DFT results

PBE+D3(BJ) predicts that Al substituting for Te (AlTe) (3-fold site) in Te6O11Br2 (space group Cmcm) (1 out of 12) has a substitution energy of -2.10 eV.
PBEsol gives GaAl3Sb4 (space group Pm) a ΘD (elastic) of 270.7 K.
AM05 predicts that the (10-10) TiMoN2 surface (space group P-3m1) (9.8 Å thick) has a vacuum work function of 3.88 eV.
mBJ gives ordered CuAl0.5In0.5W2O8 (space group C2) a computed band gap of 0.73 eV.